With r2SCAN with spin–orbit coupling, we obtain for AgCd2GaS4 [Pmn21] an undoped electrical conductivity over relaxation time along the a axis at 900 K of 0.00037 ×10¹⁸ per Ω m s, a conductivity-to-relaxation-time ratio (undoped, b direction, 900 K) of 0.00039 ×10¹⁸ per Ω m s and an intrinsic electrical conductivity in the c direction divided by the relaxation time at 900 K of 0.00042 ×10¹⁸ per Ω m s.

Calculations on wurtz-stannite Ag2CdGeS4 (300 K) with r2SCAN yield a κ_ph ∥ a of 0.90 W/m·K, a lattice thermal conductivity along the b axis of 0.60 W/m·K and a lattice thermal conductivity along [001] of 0.72 W/m·K.

With r2SCAN, we obtain for ZnInAlS4 [I-4] a frequency of the strongest IR mode of 446 1/cm, an integrated intensity of the strongest infrared absorption band of 679 km/mol, a sum of IR intensities of 2491 km/mol and a frequency of the highest polar LO mode of 475 1/cm.

With HSE06 with spin–orbit coupling, we obtain for electrons in the conduction band of BiP3O9 [P21/c] a Seebeck coefficient at 900 K and a carrier concentration of 1e+18 cm⁻³ of -773 uV/K, a Seebeck coefficient at 900 K and a carrier concentration of 1e+19 cm⁻³ of -574 uV/K, a Seebeck coefficient at 900 K and a carrier concentration of 1e+20 cm⁻³ of -376 uV/K and a Seebeck coefficient at 900 K and a carrier concentration of 1e+21 cm⁻³ of -176 uV/K.

Calculations on holes in SrCuTaS4 [P21/m] with HSE06 with spin–orbit coupling yield a Seebeck coefficient at 900 K and a carrier concentration of 1e+18 cm⁻³ of 808 uV/K, a Seebeck coefficient at 900 K and a carrier concentration of 1e+19 cm⁻³ of 609 uV/K, a Seebeck coefficient at 900 K and a carrier concentration of 1e+20 cm⁻³ of 412 uV/K and a Seebeck coefficient at 900 K and a carrier concentration of 1e+21 cm⁻³ of 219 uV/K.

Calculations on Cu4SnP10 [R3m] (600 K) with r2SCAN yield a κ_ph ∥ a of 1.2 W/m·K, a lattice thermal conductivity along the b axis of 1.2 W/m·K and a lattice thermal conductivity along [001] of 1.4 W/m·K.

Calculations on ZnCN2 [R-3m] with HSE06 yield a high-frequency relative permittivity of 4.24, a RI of 2.06, a double refraction of 0.721, a below-gap reflectance of 0.120 and an electronic polarisability of 5.25 Å³ per formula unit.

Calculations on electrons in the conduction band of SrSnSiS4 [P21/m] with r2SCAN with spin–orbit coupling yield a largest ratio of power factor to scattering time at 300 K of 11 ×10¹⁰ W/(m K² s), a largest ratio of power factor to scattering time at 600 K of 20 ×10¹⁰ W/(m K² s) and a largest ratio of power factor to scattering time at 900 K of 27 ×10¹⁰ W/(m K² s).

Calculations on Cd2Sn2As3P [C2] (600 K) with r2SCAN+rVV10 yield a lattice thermal conductivity along the a axis within a single 100 nm grain of 1.9 W/m·K, a κ_L along b in a single 100 nm grain of 1.9 W/m·K and an intragrain lattice thermal conductivity along c for a grain size of 100 nm of 1.8 W/m·K.

Calculations on Tl(IO3)3 [R-3] with r2SCAN+rVV10 yield a phonon free energy F_ph(50 K) of 61 meV per atom, a phonon free energy F_ph(100 K) of 58 meV per atom, a phonon free energy F_ph(200 K) of 43 meV per atom, a phonon free energy F_ph(298 K) of 21 meV per atom, a phonon free energy F_ph(600 K) of -84 meV per atom and a phonon free energy F_ph(1000 K) of -278 meV per atom.

With r2SCAN, we obtain for PrAu2Si2 [I4/mmm] a % change in a per 1% change in cell volume of 0.39 and a relative change in cell parameter c (%) for a relative volume change of 1% of 0.21.

Calculations on MgMnTeO6 [P312] with r2SCAN+U yield a highest lattice vibrational frequency of 734 1/cm, a highest zone-center longitudinal optical phonon frequency of 731 1/cm, a phonon band centre of 425 1/cm, a Debye temperature θ_D from the average phonon frequency of 816 K, a widest phononic band gap of 53 1/cm and a zero-point energy correction of 79.1 meV per atom.